The ligand transfer F* + AlCl(CH3)2 → Cl* + AlF(CH3)2, which hands Cl to a top Hf atom (originally bonded to 6 F) on amorphous HfOF2 model (simulation cell with a 1.39 nm² cross-section parallel to the surface) was studied in ωB97M-V//r2SCAN+rVV10 (remark: not checked against measurements; one site of one small amorphous model), where its adsorption energy before reaction (negative if bound) equals -2.02 eV, its reaction energy (from the separated reactants to the separated products) equals 0.04 eV, its reaction energy (from the separated reactants to the adsorbed products, before desorption) equals -2.15 eV and its desorption energy of the gaseous product equals 2.19 eV. Within r2SCAN, a Ga vacancy near the interface of SiO2 on polar Al0.25Ga0.75N (3.9 Å into the Al0.25Ga0.75N from interface 2, the N face, (000-1), of Al0.25Ga0.75N against SiO2, at a site bonded to 4 N, Fermi level at the VBM of Al0.25Ga0.75N, against α-Ga) (remark: one site in one model; the defect moves or rebonds away from this site; includes a wider rearrangement of the stack; not converged with the cell's size; not checked against measurements) is found to have a formation energy (charge +4) of 5.79 eV. The band of the bend of OH bonded to Si (mixed with the Si-O stretch of OH bonded to Si; O-C stretch of CH3 bonded to O; 2 modes per cell) at the reacting site after the step O-H* + Si(nPr)(OMe)3 → O-Si(nPr)(OMe)2* + MeOH on amorphous SiO2 surface with 4.1 OH groups per nm² (cell covering 1.5 square nanometres) was studied in rev-vdW-DF2 (remark: such values missed their lab check in r2SCAN+rVV10; one small patch, and a learned potential made the glass; the product may have lower forms), where its harmonic wavenumber (intensity-weighted mean) equals 1031 cm-1. The Ga–Si complex (Ga_As–Si_As) in zinc-blende GaAs (charge 0, spin 1/2, about C1 symmetry, nucleus: Si with 4 Ga at 2.36 to 2.45 Å, part of the defect, 4.09 Å from the atom with the most spin) was studied in HSE06 (remark: sensitive to the k-mesh; the isotropic part lacks core polarization), where its principal ²⁹Si hyperfine value (smallest in size) equals 0.76 MHz, its principal ²⁹Si hyperfine value (middle in size) equals 1.28 MHz and its principal ²⁹Si hyperfine value (largest in size) equals -2.72 MHz. Within r2SCAN, F occupying the oxygen site in amorphous 5:1:3 In-Ga-Zn oxide (O position, pre-defect bond distances (Å): 1.99 (Zn), 2.08 (In), 2.12 (Zn), 2.19 (In)) (remark: a learned potential made the glass; not checked against measurements; one site in one model; one of its charges may have a lower form; may include the glass's own relaxation; in a larger cell the conduction band may take its electrons) is found to have a transition level below conduction band (+1/-1) of -0.97 eV. ZnO (P63mc) at a doping level of 1.2×10²¹ cm⁻³ (2.78% substitution of Zn by Mn) (periodic neutral impurities, r2SCAN lattice of the undoped host, spin-orbit coupling neglected) was studied in HSE06 on r2SCAN geometries (remark: not checked against measurements; the valence band edge is ill-defined), where its theoretical mean energy of the majority-spin impurity band in the gap (above the valence band edge) equals 0.56 eV, its theoretical bottom of the majority-spin impurity band in the gap (above the valence band edge) equals 0.45 eV, its theoretical top of the majority-spin impurity band in the gap (above the valence band edge) equals 0.67 eV, its filling of the majority-spin impurity band in the gap equals 100 %, its share on Mn of the majority-spin impurity band in the gap equals 56 % and its share on Mn's neighbors of the majority-spin impurity band in the gap equals 29 %. Within HSE06 on r2SCAN geometries, an O atom (bonded to 2 In and 1 Zn at 1.93 to 2.20 Å) in amorphous 2:1:2 indium-gallium-zinc oxide (undefected host, quenched structure no. 6) (remark: such values missed their lab check; a learned potential made the glass) is found to have a quadrupole coupling C_Q of ¹⁷O of 5.95 MHz. Within ωB97M-V//ωB97X-D3(BJ), gaseous Nb(iPr)Cl4 (name: tetrachloro(isopropyl)niobium) is found to have a change in the cation's energy on relaxing from the neutral's geometry of -1.37 eV and a change in the anion's energy on relaxing from the neutral's geometry of -0.38 eV.